Simulation summary

Ho2Zn17 (space group P63/mmc, no. 194) / r2SCAN meta-GGA / ρ × λ (worst axis) 21.5 ×10⁻¹⁶ Ω m²
MnPt12Sn3 (space group P4/mmm) / r2SCAN meta-GGA / ρ × λ (worst axis) 54.8 ×10⁻¹⁶ Ω m² / spin polarisation of the current 22 %
SrPd4Ga8 (space group I4/mmm, no. 139) / r2SCAN meta-GGA / ρ × λ (worst axis) 24.1 ×10⁻¹⁶ Ω m²
La2Co (space group C2/m, no. 12) / r2SCAN meta-GGA / ρ × λ (worst axis) 50.7 ×10⁻¹⁶ Ω m²
Ta2AuZn (space group P4mm) / r2SCAN meta-GGA / ρ × λ (worst axis) 15.0 ×10⁻¹⁶ Ω m²
BaAg6Sb2 (space group P4/mmm, no. 123) / r2SCAN meta-GGA / ρ × λ (worst axis) 24.2 ×10⁻¹⁶ Ω m²
Pt2Ag4Au3 (space group P-1) / r2SCAN meta-GGA / ρ × λ (worst axis) 12.8 ×10⁻¹⁶ Ω m²
La6Co2Sb (space group Immm, no. 71) / r2SCAN meta-GGA / ρ × λ (worst axis) 36.3 ×10⁻¹⁶ Ω m²
Ti3Ni4As4 (space group Pm, no. 6) / r2SCAN meta-GGA / ρ × λ (worst axis) 130 ×10⁻¹⁶ Ω m²
ScHf3Zn8 (space group P3m1, no. 156) / r2SCAN meta-GGA / ρ × λ (worst axis) 20.0 ×10⁻¹⁶ Ω m² / spin polarisation of the current -15 %
Zr3CTe3 (space group P21/m, no. 11) / r2SCAN meta-GGA / ρ × λ (worst axis) 431 ×10⁻¹⁶ Ω m²
TiNiRuPt (space group Pmmm) / r2SCAN meta-GGA / ρ × λ (worst axis) 12.3 ×10⁻¹⁶ Ω m² / spin polarisation of the current -7 %
PaRuP (space group P-6m2, no. 187) / r2SCAN meta-GGA / ρ × λ (worst axis) 31.6 ×10⁻¹⁶ Ω m²
lanthanum tristannide (space group P63/mmc, no. 194) / r2SCAN meta-GGA / ρ × λ (worst axis) 20.1 ×10⁻¹⁶ Ω m²
YNi2Ga3 (space group P6/mmm) / r2SCAN meta-GGA / ρ × λ (worst axis) 18.4 ×10⁻¹⁶ Ω m²
La2Pd3Zn2 (space group C2/m) / r2SCAN meta-GGA / ρ × λ (worst axis) 23.7 ×10⁻¹⁶ Ω m²
CoAuZn6 (space group P4/mmm) / r2SCAN meta-GGA / ρ × λ (worst axis) 41.0 ×10⁻¹⁶ Ω m²
ordered Ta0.4Nb0.6 (space group C2/m, no. 12) / r2SCAN meta-GGA / ρ × λ (worst axis) 6.45 ×10⁻¹⁶ Ω m²
BaCuSnP (space group P4/nmm) / r2SCAN+rVV10 / ρ × λ (worst axis) 130 ×10⁻¹⁶ Ω m²
CaTi2S4 (space group C2/m, no. 12) / r2SCAN meta-GGA / ρ × λ (worst axis) 195 ×10⁻¹⁶ Ω m² / spin polarisation of the current 100 %
Mg4Au3As (space group R-3m, no. 166) / r2SCAN meta-GGA / ρ × λ (worst axis) 13.0 ×10⁻¹⁶ Ω m²
Zr2FeZn (space group P4/mmm, no. 123) / r2SCAN meta-GGA / ρ × λ (worst axis) 15.6 ×10⁻¹⁶ Ω m² / spin polarisation of the current 27 %
SrAu4 (space group I4/mmm, no. 139) / r2SCAN meta-GGA / ρ × λ (worst axis) 17.6 ×10⁻¹⁶ Ω m²
ScZrInAl (space group P4mm) / r2SCAN meta-GGA / ρ × λ (worst axis) 29.5 ×10⁻¹⁶ Ω m² / spin polarisation of the current 6 %
NiPdPtAl (space group Pmmm) / r2SCAN meta-GGA / ρ × λ (worst axis) 14.0 ×10⁻¹⁶ Ω m² / spin polarisation of the current 5 %
Ti2NbBi (space group P4/mmm, no. 123) / r2SCAN meta-GGA / ρ × λ (worst axis) 17.1 ×10⁻¹⁶ Ω m²
LaPt3Au9 (space group C2/m, no. 12) / r2SCAN meta-GGA / ρ × λ (worst axis) 29.3 ×10⁻¹⁶ Ω m²
V2Pd3Au2 (space group P-1, no. 2) / r2SCAN meta-GGA / ρ × λ (worst axis) 23.9 ×10⁻¹⁶ Ω m²
LaYCo2 (space group Amm2, no. 38) / r2SCAN meta-GGA / ρ × λ (worst axis) 103 ×10⁻¹⁶ Ω m²
Zr6Ge2B (space group P-62m, no. 189) / r2SCAN meta-GGA / ρ × λ (worst axis) 33.3 ×10⁻¹⁶ Ω m²
LaAu3Si2 (space group C2/m, no. 12) / r2SCAN meta-GGA / ρ × λ (worst axis) 36.9 ×10⁻¹⁶ Ω m²
Y6Ag5Ge (space group Cmmm) / r2SCAN meta-GGA / ρ × λ (worst axis) 27.6 ×10⁻¹⁶ Ω m²